First-principles data

| compound | case | functional | remark | result |
|---|---|---|---|---|
| amorphous indium gallium oxide with an atomic In:Ga ratio of 1:5 | O atom (bonded to 3 Ga at 1.81 to 2.03 Å), defect-free, quenched sample 5 | r2SCAN | such values missed their lab check; a learned potential made the glass | ¹⁷O QCC (C_Q) 4.66 MHz; η_Q 0.29 |
| a-InGaZnO (In:Ga:Zn = 2:1:3) | O atom (bonded to 2 In, 1 Ga and 1 Zn; 3.12 Å from the defect) at interstitial H (charge -1; as a hydroxyl; nearest metals Zn at 2.3 Å, Zn at 2.4 Å, Zn at 2.5 Å, Zn at 2.6 Å and In at 2.8 Å) | r2SCAN | such values missed their lab check; a learned potential made the glass; metals trap two of the electrons, and in HSE06 such forms are almost never as stable as charge +1; includes a lasting rearrangement of the glass | ¹⁷O QCC (C_Q) 2.60 MHz; η_Q 0.23 |
| amorphous indium zinc oxide with an atomic In:Zn ratio of 5:1 | O atom (bonded to 3 In; 3.54 Å from the defect) at an O vacancy holding one H (charge +1; as H on metal; the missing O was bonded to 2 In and 2 Zn; nearest metals Zn at 1.9 Å, In at 2.2 Å, In at 2.3 Å, Zn at 2.7 Å and In at 3.8 Å) | HSE06 on r2SCAN geometries | such values missed their lab check; a learned potential made the glass | ¹⁷O QCC (C_Q) 3.23 MHz |
| amorphous In-Ga-Zn oxide (In:Ga:Zn = 2:3:1) | O atom (bonded to 1 In, 2 Ga and 1 Zn; 2.73 Å from the defect) at an O vacancy holding two H (charge +2; as one H on metal and a hydroxyl; the missing O was bonded to 1 In and 2 Ga; nearest metals Ga at 1.9 Å, In at 1.9 Å, Ga at 3.1 Å, Ga at 3.2 Å and Ga at 3.6 Å) | r2SCAN | such values missed their lab check; a learned potential made the glass; includes a lasting rearrangement of the glass | ¹⁷O QCC (C_Q) 2.58 MHz; η_Q 0.83 |
| amorphous gallium zinc oxide with an atomic Ga:Zn ratio of 1:1 | O atom (bonded to 1 Ga and 2 Zn; 3.11 Å from the defect) at interstitial H (charge -1; as a hydroxyl; nearest metals Zn at 2.4 Å, Ga at 2.5 Å, Ga at 2.6 Å, Zn at 2.6 Å and Ga at 2.9 Å) | r2SCAN | such values missed their lab check; a learned potential made the glass; metals trap two of the electrons; the sign means little, as η is near 1 | ¹⁷O QCC (C_Q) 4.23 MHz; η_Q 0.94 |
| a-InGaZnO (In:Ga:Zn = 4:1:1) | O atom (bonded to 3 In and 1 Zn; 3.55 Å from the defect) at an O vacancy (charge +2; the missing O was bonded to 2 In and 1 Ga; nearest metals In at 2.0 Å, Ga at 2.1 Å, In at 2.7 Å, Zn at 3.1 Å and Ga at 3.1 Å) | LAK on r2SCAN geometries | such values missed their lab check; a learned potential made the glass | ¹⁷O QCC (C_Q) -2.86 MHz |
| a-InGaZnO (In:Ga:Zn = 1:2:1) | O atom (neighbours Ga at 1.85 Å (which has 4 O), In at 2.12 Å (5 O), In at 2.12 Å (4 O); 3.14 Å from the defect) at an O vacancy holding one H (charge +1; as H on metal; the missing O was bonded to 2 In and 1 Ga; nearest metals Ga at 1.9 Å, In at 2.3 Å, In at 2.3 Å, Zn at 3.0 Å and In at 3.7 Å) | r2SCAN | such values missed their lab check; a learned potential made the glass | ¹⁷O QCC (C_Q) 6.33 MHz; η_Q 0.13 |
| amorphous In-Ga oxide (In:Ga = 1:2) | O atom (bonded to 1 In and 2 Ga; 3.09 Å from the defect) at an O vacancy (charge +2; the missing O was bonded to 1 In and 2 Ga; nearest metals Ga at 2.1 Å, In at 2.1 Å, Ga at 2.2 Å, Ga at 2.6 Å and Ga at 3.4 Å) | LAK on r2SCAN geometries | such values missed their lab check; a learned potential made the glass | ¹⁷O QCC (C_Q) 4.61 MHz |
| a-InGaZnO (In:Ga:Zn = 1:3:2) | O atom (bonded to 1 In and 2 Ga; 3.66 Å from the defect) at interstitial H (charge +1; as a hydroxyl; nearest metals Ga at 2.5 Å, Ga at 2.5 Å, Ga at 3.3 Å, Zn at 3.4 Å and Ga at 3.5 Å) | HSE06 on r2SCAN geometries | such values missed their lab check; a learned potential made the glass | ¹⁷O QCC (C_Q) 5.48 MHz |
| amorphous In-Ga oxide (In:Ga = 2:1) | O atom (bonded to 2 In and 1 Ga at 1.76 to 2.16 Å), defect-free, quenched sample 7 | HSE06 on r2SCAN geometries | such values missed their lab check; a learned potential made the glass; the sign means little, as η is near 1 | ¹⁷O QCC (C_Q) 5.80 MHz |
| amorphous Ga2O3 | O atom (bonded to 2 Ga; 2.70 Å from the defect) at an O vacancy (charge 0; the missing O was bonded to 3 Ga; nearest metals Ga at 1.6 Å, Ga at 1.6 Å, Ga at 2.7 Å, Ga at 3.1 Å and Ga at 3.6 Å) | r2SCAN | such values missed their lab check; a learned potential made the glass | ¹⁷O QCC (C_Q) -5.46 MHz; η_Q 0.61 |
| a-InGaZnO (In:Ga:Zn = 1:4:1) | O atom (bonded to 2 In, 1 Ga and 1 Zn; 3.54 Å from the defect) at interstitial H (charge +1; as a hydroxyl; nearest metals Ga at 2.2 Å, Zn at 2.4 Å, Ga at 2.7 Å, In at 2.8 Å and In at 2.9 Å) | HSE06 on r2SCAN geometries | such values missed their lab check; a learned potential made the glass; the sign means little, as η is near 1 | ¹⁷O QCC (C_Q) 2.72 MHz |